DFT results

When an O atom (neighbours Ga at 1.87 Å (which has 4 O), In at 2.09 Å (6 O), In at 2.13 Å (5 O), Zn at 2.31 Å (5 O)) in amorphous InGaZnO<sub>4</sub> (a-InGaZnO<sub>4</sub>) (defect-free, quenched sample 7, rearranged to a lower form, 1 eV broadening, energy scale calibrated to ZnO's measured peak) is calculated with r2SCAN with a full core hole (remark: not checked against measurements; a learned potential made the glass), the O K-edge XANES peak height (absolute cross section, peak 1 of 2) is 1.37 Mb and the X-ray absorption cross-section σ at the 2nd of 2 O K-edge peaks is 0.80 Mb.